PBE0-D3(BJ)/SMD//B3LYP-D4 predicts that HCl-mediated Ge–O cleavage of Ge(OH)3-OSiH3 in water (cluster model for the oxide of SiGe) (explicit solvation by 3 extra waters, 1 molar etchant in preassociated form, associative channel) (remark: this method missed its lab check) has a Gibbs free energy of activation ΔG‡ at 25 °C for the greatest climb from the reactants or any previously reached minimum of 35.5 kJ/mol and a log10(k_Eyring/s⁻¹) per bond at 25 °C with 1 mol/L pre-associated etchant of 6.6.
optB88-vdW//rev-vdW-DF2 gives the reaction SiH3F* → SiH3* + F* on Si-terminated C54-TiSi2(111) (remark: the same calculation in rev-vdW-DF2 missed its lab check; the saddle has no imaginary mode on a rigid slab) an activation barrier relative to the adsorbed reactant of 0.50 eV and a saddle-point energy with respect to the gaseous reactant of 0.12 eV.
ωB97M-V//ωB97X-D3(BJ) predicts that gaseous IrH(CO)4 (name: tetracarbonylhydridoiridium) has an iridium 5d content of the orbital vacated by vertical electron removal of 48 %, a carbon 2p content of the orbital vacated by vertical electron removal of 19 %, an oxygen 2p content of the orbital vacated by vertical electron removal of 15 %, a carbon 2s content of the orbital vacated by vertical electron removal of 12 %, a weight of the vertical-ionisation hole orbital outside the span of the occupied free-atom shells of 5 % and a √⟨r²⟩ of the orbital emptied upon vertical ionization of 1.8 Å.
ωB97M-V//ωB97X-D3(BJ) predicts that the gas-phase dissociation Mo(NtBu)2Me⁺ → Mo(NtBu)Me + NtBu⁺ (rearranged) (remark: not checked against measurements; the double hybrid and the other functionals disagree) has an energy of dissociation at 0 K of 4.08 eV.